Simulation summary

formula  space group  system  method  remark  result
amorphous SiO2 with a methylated surface, used as a model of SiOCH, having 2.8 Si-CH3 and 1.4 OH per square nanometer  -  PH3 adsorbed, simulation cell cross-section 1.45 nm²  r2SCAN+rVV10  one patch of a glass that a learned potential made; the slab may have a lower form  difference in cell dipole moment, after minus before adsorption (positive if its positive end points outward) -0.02 e Å; zero-point vibrational energy correction to E_ads 0.05 eV; entropy of adsorption in the harmonic approximation at 250 °C and 1 bar -115 J/(mol K)
non-crystalline InGaZnO4 formed by cooling at 270 kelvin per picosecond  -  In atom (neighbours O at 2.04, 2.06, 2.08 and 2.14 Å; nearest metal Ga at 2.87 Å; 2.43 Å from the defect) at an O vacancy (charge +2; the missing O was bonded to 2 In and 1 Ga; nearest metals Ga at 1.9 Å, In at 2.4 Å, In at 2.6 Å, Ga at 3.5 Å and Ga at 3.5 Å)  LAK on r2SCAN geometries  such values missed their lab check, which had only other elements; a learned potential made the glass  ¹¹⁵In quadrupolar coupling constant C_Q 276 MHz; quadrupole asymmetry parameter η 0.63
adlayer of NH on Si-terminated IrSi(011) (axes b < a < c)  -  cell cross-section 1.57 nm^2  r2SCAN+rVV10//rev-vdW-DF2  not checked against measurements; the surface itself rearranges; at best metastable in rev-vdW-DF2; the thin slab's top layer has slid  integral formation energy per adsorbate at 17.8 nm⁻², NH3(g)/H2(g) references 0.79 eV
cleavage of adsorbed cyclo[CH(SiCl)CHCHCHCH] into adsorbed cyclopentadienyl and adsorbed SiCl on the mixed Co/Si-terminated CoSi2(110) surface  -  -  optB88-vdW//rev-vdW-DF2  not checked against measurements  ΔE_r (each adsorbed species calculated separately) -0.24 eV
TaN  P-6m2  free-standing 0.44 nm thick (11-20) film, 3 atomic layers  DFT (r2SCAN)  not checked against measurements; magnetic here, unlike the bulk, perhaps spuriously  excess energy with respect to bulk at 0 K 1.030 eV atom⁻¹; excess energy per unit nominal surface area at 0 K 3.37 J/m²
cubic zinc-blende AlN with 4.17% of the cations substituted by Mg and 4.17% by Zr  -  relaxed lattice parameters and positions (zero stress), one Al44Mg2Zr2N48 SQS, no configurational averaging  DFT (r2SCAN)  the same calculation in HSE06 missed its lab check  calculated E_g (counting any defect levels) 2.80 eV
trivalent silicon center (nearest neighbors: two Si, one O) near the interface in HfO2/Si(001) with an interfacial layer of nitrided SiO2  -  0.4 Å into the Si from interface 1, the upper (001) face of Si against SiO2, total charge 0, reaction: Si• + H2 → Si-H + H  r2SCAN+rVV10 + transition-state theory with a kT/h prefactor  one path at one site in one model; the released atom ends up bonded, not free; the same calculation in HSE06 missed its lab check  common logarithm of the forward rate coefficient in s⁻¹, with zero-point correction, at 125 °C 3.9; common logarithm of the forward rate coefficient in s⁻¹, with zero-point correction, at 400 °C 7.8
isolated slab with 4 metal-atom layers built from bulk P21/c ZrO2 in the (110) orientation  -  uncovered surfaces  HSE06 on r2SCAN+rVV10 geometries  not checked against measurements; the k-mesh can miss a band edge  electron affinity from the bulk CBM, averaged over both surfaces 1.60 eV
β-Si3N4(0001) with 6.0 NH2 and 6.0 NH per nm²  -  band of the C-C stretch of CH bonded to two C and Hf (mixed with the skeletal bend at Hf bonded to five C and three N; the lower in wavenumber of 2 such; one mode per cell) at the reacting site after the step N-H* + HfCp(NMe2)3 → N-Hf(C5H5)(NMe2)2* + HNMe2, 1.5 nm² cell  rev-vdW-DF2  not checked against measurements; the product may have lower forms  surface-normal component of the infrared intensity per cell 0.1 km/mol
CH2CH(a) → CH2C(a) + H(a) on CoSi(100)-Co/Si  -  -  rev-vdW-DF2  this method missed its lab check  energy barrier for the surface reaction from the adsorbed initial state 1.19 eV
Sc-substituted Pbca ZrO2 (antipolar orthorhombic), Sc/(all cations) = 6.25%, compensating O vacancy site fraction = 1.56%  -  -3% biaxial strain relative to the polar phase's (111) plane, lowest-energy orientation for this phase, one Zr30Sc2O63 SQS cell  r2SCAN+rVV10  -  effective coordination number (ECN) of Sc 6.3; average bond length l_av of Sc 2.114 Å; effective coordination number (ECN) of Zr 6.7; average bond length l_av of Zr 2.124 Å; effective coordination number (ECN) of O 3.4; average bond length l_av of O 2.122 Å
gas-phase dissociative ionization e⁻ + MoO(OEt) → Mo(OEt)⁺ + O + 2 e⁻  -  -  PBE0-D3(BJ)//ωB97X-D3(BJ)  not checked against measurements  thermodynamic threshold (T = 0 K) 13.56 eV
decomposition step of surface-bound cyclic CCHCHCHCH to cyclic CCCHCHCH plus adsorbed H on Al/Co-terminated CoAl(110)  -  -  harmonic transition-state theory on optB88-vdW//rev-vdW-DF2  the same calculation in rev-vdW-DF2 missed its lab check on barriers  log10 k_f(200 °C) in s⁻¹ 9.5; log10 k_f(300 °C) in s⁻¹ 10.2; log10 k_f(400 °C) in s⁻¹ 10.7; log10 k_b (s⁻¹ per site, unit coverages) at 300 °C 5.0
gas-phase dissociative ionization e⁻ + InMePh → InPh + CH3⁺ + 2 e⁻  -  -  r2SCAN-D4//ωB97X-D3(BJ)  not checked against measurements  thermodynamic threshold (T = 0 K) 11.20 eV
the gas-phase oxidative addition Ir(acac)(CO) + CH3OH → IrH(CH3O)(acac)(CO)  -  acac: acetylacetonate  transition-state theory with Eckart tunneling on PBE0-D3(BJ)//ωB97X-D3(BJ)  the same calculation in ωB97M-V missed its lab check on rates; overstated, as the saddle lies below the reactants; may be far slower at low pressure  decadic logarithm of the reaction rate constant in cm³ per molecule per second at 100 °C in the high-pressure limit -9.4; decadic logarithm of the reaction rate constant in cm³ per molecule per second at 200 °C in the high-pressure limit -9.5; decadic logarithm of the reaction rate constant in cm³ per molecule per second at 300 °C in the high-pressure limit -10.1; decadic logarithm of the reaction rate constant in cm³ per molecule per second at 400 °C in the high-pressure limit -10.7
single Ir adatom on clean NiAl(110)  -  -  r2SCAN+rVV10  -  d_TS(ad–Ni), shortest, lowest-barrier hop 2.26 Å; elevation above the unadsorbed surface's outermost atom at the activated state of the easiest hop 1.56 Å; Bader charge at the transition state of the lowest-barrier hop -1.24 e; abs(μ_spin) on the adatom (Hirshfeld, easiest-hop saddle) 0.82 μB
Ru(0001) slab with an ordered (2×2) overlayer of O adatoms in threefold hcp positions (¼ monolayer)  -  C atom (bonded to 2 H and 2 C; one of 2 alike) of intact adsorbed BuOH, adsorbed at a surface density of 0.99 × 10¹⁴ per cm²  RPBE ΔSCF on r2SCAN+rVV10 geometries  its lab check passed, but had no case like this; the hole is probably overscreened in this small cell  carbon 1s electron binding energy below the Fermi level after calibration against a single experimental peak 284.71 eV
thermally activated ALD of Ir on the (111) face of iridium by dosing bis(ethene)(cyclopentadienyl)iridium and then CH3OH  -  doses: 10 Pa for 2 s then 100 Pa for 10 s, with 5 s purges  a mean-field microkinetic model on rev-vdW-DF2 (worse than guessing on published processes)  this model missed its lab check; the model has no sink for the precursor's carbon, so any that stays limits growth; no growth of Ir, with solid C favoured; that may be false, as this functional puts deposition too far uphill  net number of Ir atoms deposited per unit area per cycle at 100 °C 0.00 atoms/nm²; net number of Ir atoms deposited per unit area per cycle at 200 °C 0.00 atoms/nm²; net number of Ir atoms deposited per unit area per cycle at 300 °C 0.00 atoms/nm²; net number of Ir atoms deposited per unit area per cycle at 400 °C 0.00 atoms/nm²
the aqueous cleavage of the Hf-O bond of HfF3-OSi(OH)3 (a cluster model of a silicate of Hf) by OH⁻  -  3 further explicit waters, etchant at 1 mol/L, hydrolysis  PBE0-D3(BJ)/SMD//B3LYP-D4  this method missed its lab check; rough, as its top isn't a saddle; the metal has fewer neighbors than in many solids, so may react far more easily than its film; the metal may hold too few waters; ωB97M-V's barriers on metals are below measured ones; forms with a further bridge, which can be much lower, were left out  Gibbs energy of activation at 25 °C taken as the largest increase from the reactants or any preceding minimum 48.0 kJ mol⁻¹; log₁₀(k_TST/s⁻¹) per bond (25 °C, [etchant] = 1 M) 4.4
gas-phase dissociation MoO2MeCl⁻ → MoO2Me + Cl⁻  -  -  ωB97M-V//ωB97X-D3(BJ)  not checked against measurements  ΔE of dissociation at 0 K 3.16 eV
F substituting for O at the 180° domain wall on (010) in ferroelectric orthorhombic (Pca2_1) Hf0.5Zr0.5O2  -  X_2^- mode changes sign across the DW, polar layers unshifted (locally Pbca), [001] layered cation ordering, q = +1, O_3c site at (0.25, 0.75, 0.25) in the nonpolar reference cell, 1 defect/53 Å² of DW, DW motion by O shifts across the cation plane  HSE06 on r2SCAN+rVV10 geometries  not checked against measurements  intrinsic domain-wall motion barrier (no defect) for the same wall area 0.849 eV
Rh-site Si at the [1-10] symmetric tilt Σ3 (112) grain boundary in CsCl-type RhAl  -  one impurity atom per 0.87 nm²  DFT-PBEsol  not checked against measurements  Δ(2γ_int) per solute atom in the Rice-Wang model, solute at its most stable site on either fracture surface (negative = embrittling) -2.31 eV
non-crystalline Ga-Zn oxide of metal composition Ga:Zn = 5:1  -  Zn atom (bonded to 4 O; to 5 O without the defect; 3.80 Å from the defect) at an O vacancy (charge 0; the missing O was bonded to 3 Ga; nearest metals Ga at 1.6 Å, Ga at 1.6 Å, Ga at 2.3 Å, Ga at 3.3 Å and Ga at 3.7 Å)  DFT (r2SCAN)  such values missed their lab check; a learned potential made the glass; the sign means little, as η is near 1  C_Q (e²qQ/h) of ⁶⁷Zn 27.9 MHz; quadrupole asymmetry parameter η 0.94
H-covered Ge(110) surface, apart from the reacting sites  -  reaction SiH2Cl* + H* → SiH2* + HCl(g) (elimination from an adsorbed fragment; the group's Cl leaves with the other site's H) at two bonded surface atoms (Ge-SiH2Cl and Ge-H), periodic surface cell, 1.36 nm²  r2SCAN+rVV10  -  R(Cl-H) in the transition-state geometry, new bond 1.44 Å; TS bond length of the Si–Cl bond that is cleaved 2.75 Å; TS bond length of the Ge–H bond that is cleaved 1.99 Å; lower bound on the size of the imaginary frequency along the reaction coordinate at the TS 181 1/cm